| formula | symmetry | functional | result |
|---|---|---|---|
| Rb2K3US6 | C2/m | r2SCAN+rVV10 | sizes of spin moments (with spin-orbit coupling, U) 0.17 μB; sizes of spin moments (with spin-orbit coupling, S) 0.14 μB; net spin moment (with spin-orbit coupling) 1.00 μB per formula unit |
| Ca2 Hf1 O6 Rh1 | No. 14 | DFT (r2SCAN) | sizes of spin moments (with spin-orbit coupling, Rh) 0.51 μB; net spin moment (with spin-orbit coupling) 0.98 μB per formula unit |